DFT results

Task: estimate the optB88-vdW result for Ruddlesden-Popper Rb3Cd2Cl7.
Answer: lowest optical phonon frequency at Γ (imaginary shown as negative) 21.89 cm^-1

Task: estimate the r²SCAN result for MnCu2Sb (Fm-3m).
Answer: lowest optical phonon frequency at Γ (imaginary shown as negative) 99.64 cm^-1